* formation of cyclo[C(CH2CH3)CH2CH2CHCHCH]* and H* from cyclo[C(CH2CH3)CH2CH2CH2CHCH]* on the Ru(10-11) facet: optB88-vdW//rev-vdW-DF2 (remark: not checked against measurements) reaction energy at infinite separation of the adsorbed species -0.50 eV
* formation of cyclo[C(CHCH2)CHCHCHCHCH]* and H* from cyclo[C(CHCH3)CHCHCHCHCH]* on the Mo(110) facet: RPBE//rev-vdW-DF2 (remark: not checked against measurements) reaction energy at infinite separation of the adsorbed species -0.60 eV